When Ta₃Ni₄ (I4/mmm) (+1.6% equibiaxial strain in (110), other strain components zero) is calculated with HSE06, the density of states within about 0.2 eV of the Fermi level is 0.352 states/eV per atom.

When TiMn₂Te₆ (C2/m) is calculated with r2SCAN+rVV10, the density of states within about 0.2 eV of the Fermi level is 0.504 states/eV per atom, the spin polarisation near the Fermi level is 42.41 % and the largest spin moment on one atom is 3.396 μB.

We ran BLYP on Zr₂Ta₂C₃ (C2/m) and found that its density of states within about 0.2 eV of the Fermi level is 0.321 states/eV per atom.

When Ag5Pd3Al (Imm2) (-1.2% biaxial strain in the (010) plane) is calculated with optB88-vdW, the density of states within about 0.2 eV of the Fermi level is 0.275 states/eV per atom.

We ran r²SCAN on NiIr₅ (Cmmm) (+2% equibiaxial strain in (001), other strain components zero) and found that its density of states within about 0.2 eV of the Fermi level is 1.287 states/eV per atom, its energy relative to the unstrained cell is 24.83 meV/atom and its mean in-plane stress, positive in tension is 13.83 GPa.

We ran PBEsol on AgPdSn (F-43m) (on the lattice of AgAuSn) and found that its density of states within about 0.2 eV of the Fermi level is 0.463 states/eV per atom, its mean Fermi velocity is 9.536 10⁵ m/s, its shear modulus (Hill average) is 8.40 GPa, its Young's modulus (Hill average) is 24.20 GPa, its elastic constant C11 is 76.49 GPa and its elastic constant C12 is 62.71 GPa.

When NbVRu₃Pb₂ (R3m) (cell parameters taken from NbVRu₃Ge₂) is calculated with r²SCAN, the density of states within about 0.2 eV of the Fermi level is 0.054 states/eV per atom.

When TiNbMo₆ (P4/mmm) (shear strain of +4.5% between the [110] and [001] directions) is calculated with LDA, the density of states within about 0.2 eV of the Fermi level is 0.611 states/eV per atom.

We ran r²SCAN on Ti₂MoGe₆ (C222) (+1% equibiaxial strain in (001), other strain components zero) and found that its density of states within about 0.2 eV of the Fermi level is 0.315 states/eV per atom, its energy relative to the unstrained cell is 3.173 meV/atom and its mean in-plane stress, positive in tension is 3.158 GPa.

When HfVMo₂N₂ (Amm2) is calculated with HSE06, the density of states within about 0.2 eV of the Fermi level is 0.503 states/eV per atom.

We ran rev-vdW-DF2 on ZrNb₅C₄ (P3m1) and found that its density of states within about 0.2 eV of the Fermi level is 0.609 states/eV per atom.

When MgVCo₄Ga₂ (P4/mmm) is calculated with OFR2, the density of states within about 0.2 eV of the Fermi level is 0.617 states/eV per atom, the spin polarisation near the Fermi level is 74.26 % and the largest spin moment on one atom is 0.384 μB.

When ZrTi2PdSi4 (Pm) (+2.4% biaxial strain in the (010) plane, other dimensions held) is calculated with AM05, the density of states within about 0.2 eV of the Fermi level is 0.482 states/eV per atom.

We ran rMS-RPBEl on HfZrZn₂Ga₄ (I4/mmm) (+1% equibiaxial strain in (110), other strain components zero) and found that its density of states within about 0.2 eV of the Fermi level is 0.273 states/eV per atom.

We ran PBEsol on FeZn₂Al₆ (P6̄2m) ((0001) plane strained biaxially by +1%) and found that its density of states within about 0.2 eV of the Fermi level is 0.427 states/eV per atom, its energy relative to the unstrained cell is 1.801 meV/atom and its mean in-plane stress, positive in tension is 2.064 GPa.

When Ba₂WMoO₆ (Fm3̄m) (P = 10 GPa) is calculated with r²SCAN, the density of states within about 0.2 eV of the Fermi level is 0.385 states/eV per atom.

We ran SCAN+rVV10 on L10 VRh (shear strain of +3.38% between the [110] and [001] directions) and found that its density of states within about 0.2 eV of the Fermi level is 1.007 states/eV per atom, its mean Fermi velocity is 4.551 10⁵ m/s, its energy relative to the unstrained cell is 5.517 meV/atom and its shear stress is 4.077 GPa.

When Co₆N (P3̄1m) (moments aligned ferromagnetically) is calculated with PBEsol, the density of states within about 0.2 eV of the Fermi level is 1.210 states/eV per atom, the spin polarisation near the Fermi level is -49.74 % and the largest spin moment on one atom is 1.343 μB.

We ran LDA on CoPt7 (Fm-3m) (-2% biaxial strain in the (001) plane) and found that its density of states within about 0.2 eV of the Fermi level is 1.420 states/eV per atom, its spin polarisation near the Fermi level is -31.06 %, its largest spin moment on one atom is 2.013 μB, its orbital moment of the most magnetic element is 0.001 μB, its energy relative to the unstrained cell is 13.89 meV/atom and its mean in-plane stress, positive in tension is -8.116 GPa.

When TaCuAl (Imma) is calculated with HSE06, the density of states within about 0.2 eV of the Fermi level is 0.404 states/eV per atom, the shear modulus (Hill average) is 114.1 GPa, the Young's modulus (Hill average) is 281.3 GPa, the Poisson's ratio (Hill average) is 0.233, the longitudinal speed of sound in a polycrystal is 5.614 km/s and the transverse speed of sound in a polycrystal is 3.313 km/s.

When delta-WN (shear strain of +2.25% between the [0001] and [11̄00] directions) is calculated with PBEsol, the density of states within about 0.2 eV of the Fermi level is 0.504 states/eV per atom, the mean Fermi velocity is 7.102 10⁵ m/s, the energy relative to the unstrained cell is 1.968 meV/atom and the shear stress is 2.743 GPa.

When Ba₆MgAu (I4/mmm) is calculated with r2SCAN+SOC, the density of states within about 0.2 eV of the Fermi level is 1.132 states/eV per atom.

When Np (Pnma) is calculated with PBEsol+SOC, the density of states within about 0.2 eV of the Fermi level is 2.245 states/eV per atom.

We ran GAM on V₄W₅ (I4/mmm) and found that its density of states within about 0.2 eV of the Fermi level is 0.848 states/eV per atom.